Calculations on In₂ZrF₆ (P3̄m1) with vdW-DF3-opt2 yield a calculated energy band gap of 3.51 eV.
Calculations on VH (Cccm) (on the lattice of TaH) with WC yield a calculated energy band gap of 0.00 eV.
Calculations on MgSnP₂ (I4̄2d) (+3.6% strain along the [110] axis, no transverse cell relaxation) with DD-RSH-CAM yield a calculated energy band gap of 1.88 eV.
With HSE12s, we obtain for SiGe (P4̄m2) (+1% [100] uniaxial strain) a calculated energy band gap of 0.85 eV. In the lab, Si0.5Ge0.5 (alloy, amorphous) shows an optical gap of 1.45 eV (film, hydrogenated a-Si,Ge:H, about 50 at.% Ge, glow discharge, Tauc plot).